{"compound": "CH₃CH₂I* → CH₃CHI* + H* on Rh(111) precovered with 3.0 CH₂CHCH₂/nm²", "system": "surface cell area 1.01 nm²", "method": "harmonic transition-state theory on rev-vdW-DF2", "remark": "this method missed its lab check on clean surfaces' barriers; the barrier may be too high, as the path starts above the reactants' lowest state", "log10 of the forward rate constant in s⁻¹ (200 °C)": 2.9, "log10 of the forward rate constant in s⁻¹ (300 °C)": 4.5, "log10 of the forward rate constant in s⁻¹ (400 °C)": 5.7}
{"compound": "reaction Ru(cymene)(tmm)* → Ru(CH2C(CH)CH2)(cymene)* + H* on Ru(0001) precovered with 5.0 O per nm²", "system": "1.59 nm² cell, cymene: p-cymene, tmm: trimethylenemethane", "method": "harmonic transition-state theory on RPBE//rev-vdW-DF2", "remark": "the barrier may be too low, as DFT didn't follow the whole path; may be too fast, as any rise to the separated fragments isn't counted; the reactant is unbound in this method, so this means little", "log10 of the forward rate constant in s⁻¹ (200 °C)": 8.3, "log10 of the forward rate constant in s⁻¹ (300 °C)": 9.2, "log10 of the forward rate constant in s⁻¹ (400 °C)": 9.9}
{"compound": "Si₂H₆* → 2 SiH₃* on Br-precovered Mo(110) (3.6 Br/nm²)", "system": "surface cell area 1.12 nm²", "method": "harmonic transition-state theory on RPBE//rev-vdW-DF2", "remark": "an adsorbate has partly split; it may split as it lands; the barrier may be far too high, as the path may not begin at the reactant's lowest pose; only an estimate, as no saddle converged", "log10 of the forward rate constant in s⁻¹ (200 °C)": 8.2, "log10 of the forward rate constant in s⁻¹ (300 °C)": 9.0, "log10 of the forward rate constant in s⁻¹ (400 °C)": 9.6}
{"compound": "acac ligand detachment from Ir(acac)3* to give Ir(acac)2* + acac* on Ir(211) with B preadsorbed at 2.2 × 10¹⁴ atoms/cm²", "system": "1.82 nm² cell, acac: acetylacetonate", "method": "harmonic transition-state theory on rev-vdW-DF2", "remark": "this method missed its lab check on clean surfaces' barriers; DFT didn't follow the whole path; may be too fast, as any rise to the separated fragments isn't counted", "log10 of the forward rate constant in s⁻¹ (200 °C)": 5.6, "log10 of the forward rate constant in s⁻¹ (300 °C)": 6.7, "log10 of the forward rate constant in s⁻¹ (400 °C)": 7.5, "log10 of the reaction probability per collision from the gas (300 °C)": 0.0}